1. melt-quenched amorphous Te0.7Se0.2Sn0.1: r2SCAN with HSE06's shift (remark: a learned potential made the glass; this method failed a lab check: Tauc gap, between like materials) calculated Tauc gap 0.502 eV
2. melt-quenched amorphous Hf0.61Al0.25Zr0.09Sc0.05O1.85: r²SCAN (remark: a learned potential made the glass) static dielectric constant 17.754
3. melt-quenched amorphous Hf0.76Ti0.13La0.11O1.945: r2SCAN+rVV10 (remark: a learned potential made the glass) electronic dielectric constant 4.53, static dielectric constant 21.5
4. amorphous Si70H30 at 1.919 g/cm³: r2SCAN+rVV10 (remark: a learned potential made the glass) pressure 0.6 GPa
5. melt-quenched amorphous Hf0.94Ti0.06O2: r2SCAN+rVV10 (remark: a learned potential made the glass) harmonic heat capacity (500 K) 0.329 J/(g K), harmonic heat capacity (600 K) 0.340 J/(g K)
6. amorphous Ta2O5, Gd on Ta's site, mean over sites: HSE06 (remark: this method missed its lab check; a learned potential made the glass; only 3 of 6 sites gave a value) vertical level above valence band (charge -2 to -1) 0.34 eV, vertical level below conduction band (charge -2 to -1) 4.59 eV
7. melt-quenched amorphous Sn0.62In0.26Zn0.12O1.75: r2SCAN+rVV10 (remark: a learned potential made the glass) harmonic heat capacity (500 K) 0.442 J/(g K), harmonic heat capacity (600 K) 0.456 J/(g K)
8. a-Co0.49Ni0.35B0.16: r²SCAN (remark: a learned potential made the glass; some cells are partly ordered) harmonic heat capacity (100 K) 0.232 J/(g K), harmonic heat capacity (150 K) 0.322 J/(g K), harmonic heat capacity (200 K) 0.374 J/(g K), harmonic heat capacity (250 K) 0.407 J/(g K), harmonic heat capacity (300 K) 0.428 J/(g K), harmonic heat capacity (400 K) 0.452 J/(g K)